When the mercury thallium tin iodide HgTl₂SnI₄ (C2/m, No. 12) is calculated with r²SCAN+D3(BJ)-ATM, the E_form is -0.73 eV per atom.

We ran r2SCAN on Sc8C2N2Se3S (C2/m) and found that its average distance from Se to its 6 nearest neighbors is 2.706 Å and its average distance from S to its 6 nearest neighbors is 2.682 Å.

When a neutral Ta-on-Ti antisite in TiTaMoRu (F-43m) (32-atom cell, from the pure elements) is calculated with HSE06 (remark: doubtful: it includes the strain energy of another functional's geometry), the E_f is -0.23 eV.

We ran vdW-DF-cx on the (1 1 0) surface plane of zinc vanadium oxide ZnV₂O₆ (Amm2, No. 38) (7.4 Å film) (remark: doubtful: it includes the strain energy of another functional's geometry) and found that its E_surf is 0.39 J/m2.

We ran optB86b-vdW on F substituting for B in Pt2B (P63/mmc) (1 in 8) and found that its mean density of states in a window of roughly ±0.4 eV centred on E_F is 0.477 states/eV per atom.

When ordered SnS₀.₂Se₀.₈(1 1 0) (I4/mmm, No. 139) (11.8 Å film) is calculated with r²SCAN+rVV10, the E_surf is 0.19 J/m2.

When a neutral S-site vacancy (V_S) (site 4 of 7) in Hf3 S7 Se1 Ta1 (P3m1, No. 156) (36-atom cell) is calculated with HSE06+D3(BJ), the mean density of states in a window of roughly ±0.4 eV centred on E_F is 0.164 states/eV per atom.

When Ge replacing Al (Ge_Al) (8-fold site) in TiCo₂Al₃ intermetallic (P4/mmm, No. 123) (1 in 12) is calculated with r²SCAN+SOC, the mean density of states in a window of roughly ±0.4 eV centred on E_F is 0.568 states/eV per atom.

When Hg substituting for Zn in stannite Cu2ZnSiTe4 (I-42m) (1 in 4) is calculated with r2SCAN, the substitutional energy is 0.70 eV.

When Cu replacing Fe (Cu_Fe) in scandium iron phosphide ScFe₄P₂ (P4₂/mnm, No. 136) (1 in 16) is calculated with PBEsol, the mean density of states in a window of roughly ±0.4 eV centred on E_F is 0.894 states/eV per atom, the spin polarization P close to the Fermi level is -7.08 %, the total spin moment per cell is 11.83 Bohr magnetons and the maximum atom-resolved spin moment is 1.507 Bohr magnetons.

We ran PET-OMat-S (machine-learned potential) on C4 Ta1 Ti1 W1 Zr1 (Cm, No. 8) and found that its Voigt–Reuss–Hill shear modulus is 178.4 GPa, its Young's modulus (Voigt–Reuss–Hill average) is 441.0 GPa, its highest zone-center phonon frequency of the computed cell is 705.8 cm⁻¹, its ΔE_mix vs. C2/m ZrTi₂WC₄ and C2/m ZrTa₂WC₄ is -17.05 meV/atom, its Poisson's ratio (Voigt–Reuss–Hill average) is 0.236 and its polycrystalline longitudinal elastic wave velocity v_l is 7.094 km s⁻¹.

We ran PBEsol on N replacing S (N_S) (site 2 of 3) in a sheet of ordered SnS₁.₅Te₀.₅ (1 in 18) (remark: doubtful) and found that its vacuum work function is 5.48 eV.

We ran r2SCAN on the tin selenide SnSe (I4/m, No. 87) and found that its unit-cell parameter a is 11.81 Å and its c lattice constant is 3.920 Å.

When a sheet of ordered In₀.₅Al₀.₅Cl₃ is calculated with r2SCAN, the EA is 3.76 eV.

We ran r²SCAN+SOC on a neutral Ge-on-As antisite in La2Ni2GeAs (P-6m2) (24-atom cell) and found that its mean density of states in a window of roughly ±0.4 eV centred on E_F is 0.730 states/eV per atom.

We ran HSE06 on Se substituting for C (next to 6 Cr) in TaCrGaC (P-3m1) (1 in 8) and found that its mean density of states in a window of roughly ±0.4 eV centred on E_F is 0.380 states/eV per atom.